Within rev-vdW-DF2, the reaction Si2H6* → SiH3SiH2* + H* on Si-terminated PtSi(011) (axes b < a < c) precovered with 3.8 CH3 per nm² (1.58 nm² cell) is found to have a Si-H distance in the transition state (breaking bond) of 1.66 Å, a magnitude of the transition state's imaginary frequency (rigid slab) of 269 cm-1, a net Bader charge on the adsorbate in the transition state of -0.20 e and a zero-point correction to the forward barrier of -0.08 eV.